Task: estimate the ωB97X-D3(BJ) result for the transition state of the gas-phase ligand exchange MoO2I2 + Al(C2H5)3 → MoO2(C2H5)I + Al(C2H5)2I (singlet path).
Answer: incipient Al–I bond distance 4.53 angstrom and BO_Mayer(Al–I) of the forming bond 0.00